Computed values

Q: What does DD-PBE0 on HSE06 geometries give for the (v_{Ge}–Ga_{Ge}) defect complex in α-germanium (at the measured lattice, charge 0, spin 1/2, about Cs symmetry, nucleus: Ge with 4 Ge at 2.45 to 2.48 Å, 5.91 Å from the atom with the most spin, mean of 2 alike) (remark: sensitive to the k-mesh; rough, as it's sensitive to the k-mesh; the isotropic part lacks core polarization)?
A: The isotropic component of the germanium-73 hyperfine tensor is -15.6 MHz and the anisotropic ⁷³Ge hyperfine coupling constant b (A∥ = a + 2b) is -1.21 MHz.

Q: What does DD-PBE0 on HSE06 geometries give for Hf on Ge's site next to P on Ge's site in alpha-quartz GeO2 [P3121] (charge 0, spin 1/2, about C1 symmetry, nucleus: Ge with 4 O at 1.73 to 1.75 Å, 3.2 Å from the atom with the most spin) (remark: this charge is never the stable one; the isotropic part lacks core polarization)?
A: The isotropic component of the germanium-73 hyperfine tensor is -29.4 MHz and the anisotropic ⁷³Ge hyperfine coupling constant b (A∥ = a + 2b) is -1.14 MHz.